[PBEsol] tetragonal Fe₄Mo(110) surface (I4/m, #87), 9.0 Å thin film: net magnetization = 1.79 μB/atom
[HSE06] rhombohedral Co₃Mn₃Si₂(112̄0) surface (R3m, #160), 5.9 Å thin film: net magnetization = 2.00 μB/atom
[r2SCAN] rhombohedral ZrCrCN(112̄0) surface (R3m, #160), 6.3 Å thin film (remark: not the ground state): net magnetization = 0.44 μB/atom
[N12] FeSb2O6 (P42/mnm), (100) surface, 4.7 Å film: net magnetization = 0.46 μB/atom
[HSE06] orthorhombic AlCrSe₃ (Cmc2₁, #36): net magnetization = 0.60 μB/atom
[HSE03] orthorhombic NiCo (Pnma, #62): net magnetization = 1.34 μB/atom [experimental value: Co0.5Ni0.5 (alloy, fcc, Fm-3m): saturation moment per atom 1.173 μB (298 K)]
[HSE06] orthorhombic InNi₅(100) surface (Cmmm, #65), 7.3 Å thin film: net magnetization = 0.62 μB/atom
[r2SCAN] gadolinium diboride (GdB₂), (112̄0)-oriented film, around 8 angstroms thick, outermost gadolinium swapped out for hafnium: net magnetization = 1.42 μB/atom
[HSE06] hexagonal MnYC₂ (P6₃/mmc, #194): net magnetization = 0.77 μB/atom
[r2SCAN] orthorhombic Ni₃Ru₃Co (Imm2, #44): net magnetization = 0.63 μB/atom
[LDA] L21 GaFe₂Ti(110) surface, 4.1 Å thin film: net magnetization = 0.48 μB/atom
[HSE06] tetragonal CuPd₂Fe(110) surface (P4/mmm, #123), 5.8 Å thin film: net magnetization = 0.97 μB/atom
[r2SCAN] LiCrSe2 (P-3m1), (11-20) surface, 10.9 Å film: net magnetization = 0.75 μB/atom
[PBEsol] trigonal AlAgCo₂(112̄0) surface (P3m1, #156), 8.1 Å thin film: net magnetization = 0.74 μB/atom
[HSE06] Zr3CoAl3Sn2 (P-62m): net magnetization = 0.17 μB/atom
[rVV10] MnTe2 (P-3m1), sheet, 2 layers: net magnetization = 0.96 μB/atom
[PBEsol] YMn2Si (R3m), (11-20) surface, 9.6 Å film (remark: doubtful): net magnetization = 0.36 μB/atom
[PBEsol] rhombohedral Fe₆ScGe₄(0001) surface (R3̄m, #166), 13.1 Å thin film (remark: not the ground state): net magnetization = 1.02 μB/atom
[PBEsol] monoclinic Ni₆Pt₃Pd (Pm, #6): net magnetization = 0.53 μB/atom
[HSE06] Mn2Ag2AsS6 (C2/m), (110) surface, 15.2 Å film (remark: not the ground state): net magnetization = 0.52 μB/atom
[mBEEF] MnAl (Pm-3m): net magnetization = 1.68 μB/atom
[PBEsol] rhombohedral RhCoF₆(112̄0) surface (R3̄, #148), 9.9 Å thin film: net magnetization = 0.50 μB/atom
[r2SCAN] monoclinic VCaRbI₂Cl₄ (C2, #5): net magnetization = 0.22 μB/atom
[HSE06] MgNi5, (010) film, about 11 Å thick: net magnetization = 0.59 μB/atom
[r2SCAN] nickel (Ni), (001) surface plane, 12.1 Å thin film: net magnetization = 0.73 μB/atom
[HSE06+D3(BJ)] NdTe3 (Cmcm): net magnetization = 0.75 μB/atom
[HSE06] monoclinic copper(II) hexafluorozirconate (CuZrF₆) (C2/m, #12) (remark: doubtful): net magnetization = 0.12 μB/atom
[r2SCAN] rhombohedral CrLaAs₂ (R3̄m, #166): net magnetization = 0.74 μB/atom
[HSE06] tetragonal Rh₃Mn₂Mg(101) surface (P4/mmm, #123), 11.4 Å thin film: net magnetization = 1.65 μB/atom
[HSE06] WCo4Rh4 (Cm): net magnetization = 1.06 μB/atom
[r2SCAN] trigonal BiIr₂O₆(112̄0) surface (P3̄1m, #162), 10.6 Å thin film (remark: not the ground state): net magnetization = 0.21 μB/atom
[HSE06] tetragonal Sn₄CoFe (I422, #97): net magnetization = 0.61 μB/atom